K<sub>4</sub>BeO<sub>3</sub> [P-1]
functional: DFT-r2SCAN
energy above hull: 0.0 meV/atom
cohesive energy: 3.68 eV/atom
density: 2.51 g/cm³

SrTi<sub>8</sub>S<sub>16</sub> [P-3m1]
functional: r²SCAN+rVV10
colour CIELAB (L*): 68
colour CIELAB (a*): -6
colour CIELAB (b*): 18
colour CIELAB (C*): 19

Ca<sub>5</sub>Zn<sub>2</sub>Ga [I4/mcm]
functional: DFT-r2SCAN
states at the Fermi level per eV per atom of its element (Ca 3d): 0.51
states at the Fermi level per eV per atom of its element (Zn 3d): 0.006
states at the Fermi level per eV per atom of its element (Ga 4s): 0.009
states at the Fermi level per eV per atom of its element (Ga 4p): 0.44

Mg<sub>3</sub>RhAg [Cmcm]
functional: DFT-r2SCAN
permittivity at 633 nm (ε1): -7.0
permittivity at 633 nm (ε2): 10

Rb<sub>5</sub>AgPoO<sub>2</sub> [P4/mmm]
functional: r²SCAN+rVV10
electron effective mass: 0.75 m_e

Sc<sub>6</sub>Ni<sub>2</sub>Pd [Immm]
functional: DFT-r2SCAN
unscreened plasma energy of free electrons: 1.96 eV
least unscreened plasma energy over polarisations: 1.61 eV
lowest plasmon: 12.93 eV
plasmonic quality −ε1/ε2 at 633 nm: 0.07
sunlight absorbed by an opaque piece: 43 %
daylight through a 10 nm film: 27 %

BaSrOTe [P4/nmm]
functional: r²SCAN+rVV10 shifted to the HSE06 gap
refractive index at 589 nm (across c): 2.39
refractive index at 589 nm (along c): 2.27

LaMgIn2 [P4/mmm]
functional: DFT-r2SCAN
shear modulus: 38.3 GPa
Young's modulus: 92.2 GPa
Poisson ratio: 0.20
density: 6.08 g/cm³
hydrostatic bulk modulus: 51.3 GPa
universal anisotropy index: 0.13

Y<sub>2</sub>ScGa<sub>2</sub> [P4/mbm]
functional: DFT-r2SCAN
electrons per atom (filled shells, Y 4d): 2.0
band centre from the Fermi level (filled shells, Y 4d): -1.31 eV
electrons per atom (filled shells, Sc 3d): 1.5
band centre from the Fermi level (filled shells, Sc 3d): -0.90 eV
electrons per atom (filled shells, Ga 4s): 1.2
band centre from the Fermi level (filled shells, Ga 4s): -6.05 eV

Cs<sub>3</sub>PrAc<sub>2</sub>Te<sub>6</sub> [C2/m]
functional: r²SCAN+rVV10
distance to the next valence band: 0.00 eV

Ca<sub>3</sub>Co<sub>2</sub>Sn<sub>7</sub> [Cmmm]
functional: DFT-r2SCAN
theoretical band gap with spin-orbit coupling: 0.00 eV

Ba<sub>6</sub>AgAu<sub>2</sub> [Pnnm]
functional: DFT-r2SCAN
states at Fermi level with spin-orbit coupling: 0.70 per eV per atom

La<sub>3</sub>Au<sub>3</sub>Sb<sub>4</sub> [I-43d]
functional: r²SCAN+rVV10
electrons per atom (filled shells, Sb 5s): 1.6
band centre from the valence band top (filled shells, Sb 5s): -8.98 eV
electrons per atom (filled shells, Sb 5p): 3.7
band centre from the valence band top (filled shells, Sb 5p): -2.29 eV

PrAuAl [Pnma]
functional: DFT-r2SCAN
interband ε2 (0.5 eV): 49
interband ε2 (0.75 eV): 39
interband ε2 (1 eV): 42
interband ε2 (1.25 eV): 30
interband ε2 (1.5 eV): 23
interband ε2 (2 eV): 18

CaBiSe<sub>2</sub>F [P4/nmm]
functional: r²SCAN+rVV10 shifted to the HSE06 gap
refractive index at 589 nm (across c): 5.08
refractive index at 589 nm (along c): 3.24

Na<sub>2</sub>Hg<sub>3</sub>S<sub>4</sub> [Pbca]
functional: DFT-r2SCAN
mean Bader charge (Na): 0.87 e
mean Bader charge (Hg): 0.51 e
mean Bader charge (S): -0.82 e

SrMn2F6 [P-31m]
functional: DFT-HSE06
theoretical band gap: 4.66 eV

La<sub>3</sub>Rh<sub>9</sub>B<sub>2</sub>As [P-3m1]
functional: DFT-r2SCAN
electrons per atom (filled shells, La 5d): 2.0
band centre from the Fermi level (filled shells, La 5d): -2.61 eV
electrons per atom (filled shells, La 4f): 0.2
band centre from the Fermi level (filled shells, La 4f): -1.91 eV
electrons per atom (filled shells, Rh 4d): 8.3
band centre from the Fermi level (filled shells, Rh 4d): -2.28 eV

EuZn<sub>2</sub>Sn<sub>2</sub> [P4/nmm], 119Sn Mössbauer spectroscopy
functional: DFT-r2SCAN
mean isomer shift against CaSnO3 or SnO2: 1.98 mm/s

ZrTeS<sub>4</sub> [P2/m]
functional: r²SCAN+rVV10
elastic constant (C44): 9.0 GPa
elastic constant (C55): 10.5 GPa
elastic constant (C66): 49.6 GPa
elastic constant (C15): 4.4 GPa
elastic constant (C25): -4.2 GPa
elastic constant (C35): 0.0 GPa

YScAgAu [F-43m]
functional: DFT-r2SCAN
bulk modulus: 92 GPa

LaNiP<sub>2</sub> [I-4m2]
functional: DFT-r2SCAN
quadrupole coupling size (Ni): 6.16 MHz
highest NQR line (Ni): 3.08 MHz
field gradient Vzz (P): 7.73 ×10²¹ V/m²
field gradient's asymmetry (P): 0.41

VMoPd4 [P4/mmm]
functional: DFT-r2SCAN
formation energy: -0.18 eV/atom

Cu5Te2S2 [C2/m]
functional: DFT-r2SCAN
interband ε2 (3 eV): 4.0
interband ε2 (5 eV): 9.6